Calculated properties

Q: What does DFT-r2SCAN give for hafnia (HfO₂) [P2₁/c] (baddeleyite structure, axes a < b < c, β = 100°, in compression along [001], other stresses relaxed)?
A: The (V − V_0)/V_0 at 12% strain in compression is -8.5 %, the (V − V_0)/V_0 at 14% strain in compression is -10.0 %, the (V − V_0)/V_0 at 16% strain in compression is -11.4 %, the (V − V_0)/V_0 at 16.5% strain in compression is -11.7 %, the (V − V_0)/V_0 at 17% strain in compression is -12.0 % and the (V − V_0)/V_0 at 18% strain in compression is -12.5 %.

Task: estimate the DFT-r2SCAN result for tantalum (Ta) [Im3̄m] (in uniaxial strain normal to (110), lateral lattice held).
Answer: volume strain ε_V in tension at ε = 1.2% 1.2 %, volume strain ε_V in tension at ε = 3% 3.0 % and volume strain ε_V in tension at ε = 6% 6.0 %

Q: What does DFT-r2SCAN give for an ordered alloy with C on 1 of 8 N sites in AlN [P63mc] (wurtzite structure, neutral Al8N7C cell of symmetry Cm, in tension along [0001], other stresses relaxed) (remark: the cell distorts with no load, and only one orientation of that was followed)?
A: The volume strain ε_V in tension at ε = 1% is 0.5 %, the volume strain ε_V in tension at ε = 2.5% is 1.3 % and the volume strain ε_V in tension at ε = 3.1% is 1.6 %.

Q: What does DFT-r2SCAN give for carbon (C) [Fd3̄m] (under a constant hydrostatic tension of 2 GPa, in tension along [100], other stresses relaxed, stress and strain counted from the hydrostatic state)?
A: The volume strain ε_V in tension at ε = 30% is 34.2 %, the volume strain ε_V in tension at ε = 32.5% is 38.1 %, the volume strain ε_V in tension at ε = 35% is 42.1 %, the volume strain ε_V in tension at ε = 37.5% is 46.2 %, the volume strain ε_V in tension at ε = 40% is 50.6 % and the volume strain ε_V in tension at ε = 42.5% is 54.7 %.

Task: estimate the DFT-r2SCAN result for ruthenium (Ru) [P6₃/mmc] (under a constant hydrostatic pressure of 4 GPa, in tension along [2-1-10], other stresses relaxed, stress and strain counted from the hydrostatic state).
Answer: volume strain ε_V in tension at ε = 1% 0.5 %, volume strain ε_V in tension at ε = 2.5% 1.3 %, volume strain ε_V in tension at ε = 5% 2.6 %, volume strain ε_V in tension at ε = 7.5% 3.7 %, volume strain ε_V in tension at ε = 10% 4.7 % and volume strain ε_V in tension at ε = 12.5% 5.4 %

Task: estimate the DFT-r2SCAN result for calcium fluoride (CaF₂) [Fm3̄m] (fluorite-type structure, in tension along [100], other stresses relaxed) (remark: past the first instability in r2SCAN).
Answer: volume strain ε_V in tension at ε = 27.5% 20.6 %, volume strain ε_V in tension at ε = 30% 23.3 %, volume strain ε_V in tension at ε = 32.5% 26.3 %, volume strain ε_V in tension at ε = 35% 29.5 %, volume strain ε_V in tension at ε = 37.5% 32.7 % and volume strain ε_V in tension at ε = 40% 35.9 %

Q: What does DFT-r2SCAN give for gallium nitride (GaN) [P6₃mc] (wurtzite structure, in shear on (10-10) along [-12-10], other stresses relaxed)?
A: The shear-induced dilatation at 21% shear strain is -1.3 %, the shear-induced dilatation at 24.5% shear strain is -1.9 %, the shear-induced dilatation at 28% shear strain is -2.6 % and the shear-induced dilatation at 31.5% shear strain is -3.6 %.

Q: What does DFT-r2SCAN give for molybdenum disilicide (MoSi₂) [I4/mmm] (C11b structure, under a constant hydrostatic pressure of 8 GPa, in shear on (110) along [1-11], other stresses relaxed, stress and strain counted from the hydrostatic state)?
A: The shear-induced dilatation at 21% shear strain is 2.2 %, the shear-induced dilatation at 24.5% shear strain is 2.9 %, the shear-induced dilatation at 28% shear strain is 3.6 % and the shear-induced dilatation at 31.5% shear strain is 4.3 %.

Q: What does DFT-r2SCAN give for tantalum nitride (TaN) [P6̄m2] (WC-type structure, in compression along [0001], other stresses relaxed)?
A: The (V − V_0)/V_0 at 12% strain in compression is -7.4 %, the (V − V_0)/V_0 at 14% strain in compression is -8.4 %, the (V − V_0)/V_0 at 16% strain in compression is -9.6 %, the (V − V_0)/V_0 at 18% strain in compression is -10.4 % and the (V − V_0)/V_0 at 20% strain in compression is -11.4 %.

Q: What does DFT-r2SCAN give for aluminum (Al) [Fm3̄m] (in tension along [211], other stresses relaxed)?
A: The volume strain ε_V in tension at ε = 1% is 0.4 %, the volume strain ε_V in tension at ε = 2.5% is 1.1 %, the volume strain ε_V in tension at ε = 5% is 2.3 %, the volume strain ε_V in tension at ε = 7.5% is 3.7 %, the volume strain ε_V in tension at ε = 10% is 5.0 % and the volume strain ε_V in tension at ε = 12.5% is 6.3 %.

Task: estimate the DFT-r2SCAN result for SiO2 [P3121] (α-quartz structure, in tension along [10-1-1], other stresses relaxed) (remark: the indices depend on the axes' setting, which may be turned 180° about c from the usual one; past the peak, where the crystal may have given way).
Answer: volume strain ε_V in tension at ε = 5% 6.5 %

Task: estimate the DFT-r2SCAN result for silicon nitride (Si₃N₄) [P6₃/m] (β-Si3N4-type structure, in shear on (11-20) along [0001], other stresses relaxed).
Answer: shear-induced dilatation at 21% shear strain -1.5 %, shear-induced dilatation at 24.5% shear strain -2.1 %, shear-induced dilatation at 26.2% shear strain -2.4 % and shear-induced dilatation at 28% shear strain -2.8 %

Q: What does DFT-r2SCAN give for indium phosphide (InP) [F4̄3m] (in compression along [111], other stresses relaxed)?
A: The (V − V_0)/V_0 at 12% strain in compression is -6.3 %, the (V − V_0)/V_0 at 14% strain in compression is -7.3 %, the (V − V_0)/V_0 at 16% strain in compression is -8.4 %, the (V − V_0)/V_0 at 18% strain in compression is -9.4 %, the (V − V_0)/V_0 at 20% strain in compression is -10.5 % and the (V − V_0)/V_0 at 22% strain in compression is -11.5 %.

Q: What does DFT-r2SCAN give for tungsten (W) [Im3̄m] (in shear on (110) along [001], other stresses relaxed)?
A: The shear-induced dilatation at 1.4% shear strain is 0.0 %, the shear-induced dilatation at 3.5% shear strain is 0.1 %, the shear-induced dilatation at 7% shear strain is 0.2 %, the shear-induced dilatation at 10.5% shear strain is 0.6 %, the shear-induced dilatation at 14% shear strain is 1.0 % and the shear-induced dilatation at 17.5% shear strain is 1.6 %.

Q: What does DFT-r2SCAN give for copper (Cu) [Fm3̄m] (under a constant hydrostatic tension of 2 GPa, in tension along [111], other stresses relaxed, stress and strain counted from the hydrostatic state) (remark: past the first instability in r2SCAN)?
A: The volume strain ε_V in tension at ε = 22.5% is 15.4 %, the volume strain ε_V in tension at ε = 25% is 17.4 % and the volume strain ε_V in tension at ε = 27.5% is 19.3 %.

Q: What does DFT-r2SCAN give for silicon carbide (SiC) [P6₃mc] (4H polytype, in biaxial tension in (10-10), equal strains in the plane, free along its normal) (remark: past the first instability in r2SCAN)?
A: The relative volume change at 16% biaxial strain is 30.4 %, the relative volume change at 18% biaxial strain is 34.5 %, the relative volume change at 20% biaxial strain is 38.6 %, the relative volume change at 22% biaxial strain is 42.6 % and the relative volume change at 24% biaxial strain is 46.6 %.

Q: What does DFT-r2SCAN give for tungsten disilicide (WSi₂) [I4/mmm] (C11b structure, under a constant hydrostatic pressure of 8 GPa, in tension along [001], other stresses relaxed, stress and strain counted from the hydrostatic state) (remark: past the first instability in r2SCAN)?
A: The volume strain ε_V in tension at ε = 10% is 6.1 %, the volume strain ε_V in tension at ε = 12.5% is 7.6 %, the volume strain ε_V in tension at ε = 15% is 9.0 %, the volume strain ε_V in tension at ε = 17.5% is 10.5 %, the volume strain ε_V in tension at ε = 20% is 12.1 % and the volume strain ε_V in tension at ε = 22.5% is 13.3 %.

Q: What does DFT-r2SCAN give for TiN [Fm-3m] (in uniaxial strain normal to (100), lateral lattice held) (remark: past the first instability in r2SCAN)?
A: The volume strain ε_V in tension at ε = 9% is 9.0 %, the volume strain ε_V in tension at ε = 12% is 12.0 %, the volume strain ε_V in tension at ε = 15% is 15.0 %, the volume strain ε_V in tension at ε = 18% is 18.0 % and the volume strain ε_V in tension at ε = 21% is 21.0 %.

Task: estimate the DFT-r2SCAN result for aluminum oxide (Al₂O₃) [R3̄c] (corundum-type structure, in tension along [2-1-13], other stresses relaxed).
Answer: volume strain ε_V in tension at ε = 10.6% 6.6 %, volume strain ε_V in tension at ε = 11.2% 7.0 % and volume strain ε_V in tension at ε = 12.5% 7.9 %

Q: What does DFT-r2SCAN give for gallium arsenide (GaAs) [F4̄3m] (in shear on (110) along [001], other stresses relaxed)?
A: The shear-induced dilatation at 1.4% shear strain is 0.0 %, the shear-induced dilatation at 3.5% shear strain is 0.0 %, the shear-induced dilatation at 7% shear strain is 0.1 %, the shear-induced dilatation at 10.5% shear strain is 0.3 %, the shear-induced dilatation at 14% shear strain is 0.6 % and the shear-induced dilatation at 17.5% shear strain is 1.0 %.

Task: estimate the DFT-r2SCAN result for NiAl [Pm-3m] (in uniaxial strain normal to (100), lateral lattice held) (remark: run without spin, though a magnetic state lies lower at the highest stress; past the first instability in r2SCAN).
Answer: volume strain ε_V in tension at ε = 57% 57.0 %, volume strain ε_V in tension at ε = 60% 60.0 %, volume strain ε_V in tension at ε = 63% 63.0 % and volume strain ε_V in tension at ε = 66% 66.0 %

Task: estimate the DFT-r2SCAN result for ordered Ga-for-Si substitution (1 per 16 Si sites) in silicon (Si) [Fd3̄m] (neutral Si15Ga cell of symmetry F-43m, in tension along [111], other stresses relaxed).
Answer: volume strain ε_V in tension at ε = 1% 0.5 %, volume strain ε_V in tension at ε = 2.5% 1.3 %, volume strain ε_V in tension at ε = 5% 2.7 %, volume strain ε_V in tension at ε = 7.5% 4.3 %, volume strain ε_V in tension at ε = 10% 6.2 % and volume strain ε_V in tension at ε = 12.5% 8.2 %

Task: estimate the DFT-r2SCAN result for germanium (Ge) [Fd3̄m] (in tension along [210], other stresses relaxed).
Answer: volume strain ε_V in tension at ε = 15% 8.5 %, volume strain ε_V in tension at ε = 17.5% 9.6 %, volume strain ε_V in tension at ε = 20% 9.6 %, volume strain ε_V in tension at ε = 22.5% 9.2 %, volume strain ε_V in tension at ε = 25% 8.1 % and volume strain ε_V in tension at ε = 27.5% 7.3 %

Task: estimate the DFT-r2SCAN result for ruthenium aluminide (RuAl) [Pm3̄m] (in compression along [111], other stresses relaxed) (remark: past the first instability in r2SCAN).
Answer: (V − V_0)/V_0 at 24% strain in compression -12.1 %, (V − V_0)/V_0 at 26% strain in compression -13.1 %, (V − V_0)/V_0 at 28% strain in compression -14.3 % and (V − V_0)/V_0 at 30% strain in compression -15.5 %